[r2SCAN+rVV10] α-quartz SiO2(0001) with a geminal silanol density of 9.7 nm⁻², surface Si atom (bonded to 3 O, and to C of the adsorbate; 1.0 Å below the adsorbate-free surface's top heavy atom) beside reacted CF2 (turned into CHF2O (with OH from the slab, on Si)), surface coverage 0.70 nm⁻² (remark: other products may be lower): shortest bond length Si-O = 1.61 Å, longest bond length Si-O = 1.62 Å, bond length Si-C (to the adsorbate) = 1.91 Å